Calculated properties

HSE predicts that nickel at an interstitial site in zircon-type HfSiO$_4$ (remark: a lower state may be missing; this method missed its lab check on levels) has a zero-phonon line for electron capture in charge state +2 of 3.83 eV, a relaxation energy for electron capture in charge state +2 of 1.50 eV, an average phonon energy ⟨ħω⟩ for electron trapping at a defect of charge +2 of 64 meV, a lower bound on the Huang–Rhys factor S for electron capture in charge state +2 of 23.3, a classical electron capture barrier for charge state +2 of 0.91 eV and a PL peak position for radiative electron capture by the +2 charge state of 2.33 eV.

r2SCAN+rVV10 with HSE06 band edges predicts that Ga on Sb's site in stibnite Sb2S3 [Pnma] (on the 4c site with 5 S neighbours at a mean 2.70 Å) (remark: a lower state may be missing) has a zero-phonon energy for hole capture at a centre of charge -2 of 1.35 eV, a Franck–Condon relaxation energy on hole trapping by the -2 charge state of 0.69 eV, a mean phonon energy E$_{ph}$ for capture of a hole by the -2 charge state of 17 meV, a lower limit on the Huang–Rhys factor for hole capture by a center of charge -2 of 39.4, a classical activation energy for non-radiative capture of a hole by the defect with charge -2 of 0.16 eV and an emission linewidth at 300 K for hole capture by the -2 charge state of 0.45 eV.

DD-RSH-CAM gives bromine incorporated on the oxygen sublattice in bixbyite Dy$_2$O$_3$ (remark: a lower state may be missing; this method missed its lab check on levels) a zero-phonon energy for hole capture at a centre of charge 0 of 5.67 eV, a Franck–Condon relaxation energy on hole trapping by the 0 charge state of 1.12 eV, a mean phonon energy E$_{ph}$ for capture of a hole by the 0 charge state of 50 meV, a lower limit on the Huang–Rhys factor for hole capture by a center of charge 0 of 22.6, a classical activation energy for non-radiative capture of a hole by the defect with charge 0 of 4.59 eV and a PL band maximum ħω_max for radiative capture of a VBM hole in charge state 0 of 4.54 eV.

HSE gives Ru on Al's site in InAl3As4 [P-43m] (an ordered alloy) a zero-phonon energy for hole capture at a centre of charge -1 of 1.40 eV, a Franck–Condon relaxation energy on hole trapping by the -1 charge state of 0.20 eV, a mean phonon energy E$_{ph}$ for capture of a hole by the -1 charge state of 27 meV, a lower limit on the Huang–Rhys factor for hole capture by a center of charge -1 of 7.5, a classical activation energy for non-radiative capture of a hole by the defect with charge -1 of 1.80 eV and a PL band maximum ħω_max for radiative capture of a VBM hole in charge state -1 of 1.20 eV.

HSE gives carbon incorporated on the zinc sublattice in MgZn$_3$Se$_4$ [P-43m] (ordered alloy) a zero-phonon line for electron capture in charge state +2 of 1.64 eV, a relaxation energy for electron capture in charge state +2 of 0.77 eV, an average phonon energy ⟨ħω⟩ for electron trapping at a defect of charge +2 of 20 meV, a lower bound on the Huang–Rhys factor S for electron capture in charge state +2 of 38.8, a classical electron capture barrier for charge state +2 of 0.25 eV and a PL peak position for radiative electron capture by the +2 charge state of 0.87 eV.

HSE predicts that As on Mg's site in MgZn7Se8 [F-43m] (an ordered alloy) has a zero-phonon energy for hole capture at a centre of charge 0 of 1.87 eV, a Franck–Condon relaxation energy on hole trapping by the 0 charge state of 0.86 eV, a mean phonon energy E$_{ph}$ for capture of a hole by the 0 charge state of 13 meV, a lower limit on the Huang–Rhys factor for hole capture by a center of charge 0 of 66.5, a classical activation energy for non-radiative capture of a hole by the defect with charge 0 of 0.30 eV and a PL band maximum ħω_max for radiative capture of a VBM hole in charge state 0 of 1.01 eV.

HSE gives rhenium incorporated on the aluminum sublattice in InAl$_7$N$_8$ [Cm] (alloy with ordered site occupancy, 4b crystallographic site with 4 adjacent nitrogen atoms, 1.90 Å away on average) a zero-phonon line for electron capture in charge state +2 of 2.33 eV, a relaxation energy for electron capture in charge state +2 of 0.68 eV, an average phonon energy ⟨ħω⟩ for electron trapping at a defect of charge +2 of 84 meV, a lower bound on the Huang–Rhys factor S for electron capture in charge state +2 of 8.1, a classical electron capture barrier for charge state +2 of 1.00 eV and a PL peak position for radiative electron capture by the +2 charge state of 1.65 eV.

HSE predicts that phosphorus at an interstitial site in MgZnSe$_2$ [P-4m2] (ordered alloy) (remark: a lower state may be missing; a charge may not be stable; this method missed its lab check on levels) has a zero-phonon energy for hole capture at a centre of charge 0 of 1.54 eV and a Franck–Condon relaxation energy on hole trapping by the 0 charge state of 1.45 eV.